Computed values

## baddeleyite-type HfO2, Ru_i, charge +3, spin 1/2, about Ci symmetry, nucleus: Hf with 7 O at 2.03 to 2.22 Å, 3.83 Å from the atom with the most spin, mean of 2 alike
r²SCAN on HSE06 geometries results
remark: hardly checked against measurements for such a metal; the isotropic part lacks core polarization
isotropic component of the ¹⁷⁷Hf hyperfine tensor: 7.89 MHz
axial part (A∥ − A_iso)/2 of the ¹⁷⁷Hf hyperfine tensor: 0.96 MHz